{"formula": "H-covered Si(111) with one adatom bound to each topmost Si", "case": "etch step (*Si)SiF3 + HCl(g) → *SiH + SiClF3(g) (HCl breaking the last Si-Si back bond), 1.15 nm² slab model", "xc": "RPBE//r²SCAN+rVV10", "remark": "not checked against measurements", "ΔE_ads prior to reaction (< 0 when bound) [eV]": 0.04, "energy of reaction for infinitely separated reactants and products [eV]": -0.80, "ΔE_rxn from isolated reactants to adsorbed products (before desorption) [eV]": -0.70, "energy required to desorb the volatile reaction product [eV]": -0.10}
{"formula": "α-cristobalite SiO2(101) with 4.9 single Si-OH groups per nm²", "case": "reaction O-AlMe2* + N2O → O-AlMe(OMe)* + N2 (oxidant's insertion; following O-H* + AlMe3 → O-AlMe2* + CH4; the grafted Al is bonded to one O and one OH of the surface), lateral cell area of 1.63 nm²", "xc": "RPBE//r²SCAN+rVV10", "remark": "not checked against measurements", "adsorption energy of the reactant before it reacts (negative values mean binding) [eV]": 0.07, "E_rxn (separated products vs. separated reactants) [eV]": -3.19, "energy of reaction from isolated reactants to adsorbed products, before any product desorbs [eV]": -3.08, "E_des (product) [eV]": -0.11}
{"formula": "H/Si(001)-(2×1)", "case": "reaction AsH3(g) + H* → AsH2* + H2(g) (exchange with a surface group; the two bonds swap partners) at a surface Ge atom next to Ge, lateral cell area of 2.36 nm²", "xc": "r²SCAN+rVV10", "remark": "not checked against measurements", "adsorption energy of the reactant before it reacts (negative values mean binding) [eV]": -0.18, "E_rxn (separated products vs. separated reactants) [eV]": -0.50, "energy of reaction from isolated reactants to adsorbed products, before any product desorbs [eV]": -0.51, "E_des (product) [eV]": 0.02}